Calculations on a neutral aluminum self-interstitial in NiAg₂Al₃ [No. 187] (24-site supercell) with MVS yield an average DOS within approximately ±0.4 eV of the Fermi level of 0.306 states/eV per atom.
With HSE06, we obtain for a neutral carbon self-interstitial in Y₅CN₄ [No. 166] (30-atom cell, μ_i = μ_i(pure element)) (remark: doubtful: it includes the strain energy of another functional's geometry) an E_form of -2.0 eV.
With r²SCAN, we obtain for Ag₂Cu₃F₈ [No. 12] (remark: doubtful) a harmonic mean of the directional hole effective masses of 2.129 m0.
Calculations on Ca₂VIr₃ [No. 194] with optB88-vdW yield an average DOS within approximately ±0.4 eV of the Fermi level of 0.719 states/eV per atom.
With PBEsol, we obtain for the (100) surface of CdZn4O5 [I-4] (14.7 Å film) a calculated minimum vertical band gap of 0.623 eV.
Calculations on the (001) surface of Ti3Rh [Cmcm] (17.5 Å film) with r²SCAN yield a WF of 4.2 eV.
With PET-OMat-S+D3(BJ) (machine-learned potential), we obtain for ordered In₀.₂₅Ga₀.₇₅Se₀.₇₅S₀.₂₅ [No. 6] a ΔE_f of -0.6 eV/atom.
Calculations on Ti₄Ag₃ [No. 139] with PBEsol yield a wavenumber of the lowest-lying optical phonon at the Brillouin zone centre (negative if imaginary) of 66.14 1/cm.
Calculations on the (100) surface plane of BaPd₂SnSb [No. 129] (9.3 Å slab) with r2SCAN+SOC (remark: doubtful: it includes the strain energy of another functional's geometry) yield a γ_surf of 0.8 J/m^2.
With r²SCAN, we obtain for Ru₃RhAl₈ [No. 12] an a-axis lattice constant of 9.901 Å, a unit-cell parameter b of 8.412 Å, a lattice constant c of 4.432 Å, a ρ of 6.253 g/cm³, an average nearest-neighbor distance of 2.580 Å and an average distance d_avg from Rh to the 14 nearest atoms of 2.794 Å.
Calculations on the (100) surface of Na4OI2 [I4/mmm] (4.6 Å film) with PBEsol yield an E_vac − E_CBM of 2.2 eV.
Calculations on cadmium on the aluminum site in β1-Cu₃Al [No. 225] (substitution level 1/8) with r²SCAN yield an average DOS within approximately ±0.4 eV of the Fermi level of 0.262 states/eV per atom.